At the r2SCAN+rVV10 shifted to the HSE06 gap level, C17H17BrN2 [P-1] shows a n(589 nm) at 32° from the a axis of 1.77, a refractive index n at 38° from [010] (λ = 589 nm) of 1.86 and a refractive index at 14° from [001] at a wavelength of 589 nm of 1.88.
At the r2SCAN+rVV10 shifted to the HSE06 gap level, BiBa$_{5}$SbO$_{2}$ [P4/mmm, #123] shows a refractive index for 589 nm light polarised normal to the c axis of 2.97 and a refractive index n$_{c}$ at 589 nm of 3.06.
According to r2SCAN shifted to the HSE06 gap, Cu$_{2}$BaF$_{8}$ [P-1, #2] has a n(589 nm) at 24° from the a axis of 1.68, a refractive index at 13° from [001] at a wavelength of 589 nm of 1.74 and a refractive index n at 13° from [010] (λ = 589 nm) of 1.76.
According to r2SCAN shifted to the HSE06 gap, Os$_{2}$Ge$_{3}$ [Pbcn, #60] has a refractive index at 589 nm for light polarized along a of 6.20, a refractive index n along [010] at λ = 589 nm of 6.32 and a refractive index n$_{c}$ at 589 nm of 5.69.
According to r2SCAN shifted to the HSE06 gap, germanium monoselenide [R3m, #160] has a refractive index for 589 nm light polarised normal to the c axis of 5.27 and a refractive index n$_{c}$ at 589 nm of 4.20. In experiments on GeSe (Pnma), the refractive index is 4.25 (at 589 nm).
At the r2SCAN+rVV10 shifted to the HSE06 gap level, ZrAg$_{2}$Rb$_{2}$SeS$_{3}$ [P1, #1] shows a refractive index at 14° from [001] at a wavelength of 589 nm of 2.29, a n(589 nm) at 20° from the a axis of 2.36 and a refractive index n at 26° from [010] (λ = 589 nm) of 2.37.
According to r2SCAN shifted to the HSE06 gap + SOC, SnBiTlS$_{3}$ [P2$_{1}$/m, #11] has a refractive index n along [010] at λ = 589 nm of 4.38, a refractive index at 35° from [001] at a wavelength of 589 nm of 4.20 and a n(589 nm) at 30° from the a axis of 4.50.
According to r2SCAN+rVV10 shifted to the HSE06 gap, K2Y2ZrSe6 [C2/m] has an index of refraction at 589 nm for light polarized perpendicular to the ab-plane of 2.40, a refractive index at 589 nm for light polarized along a of 2.73 and a refractive index n along [010] at λ = 589 nm of 2.75.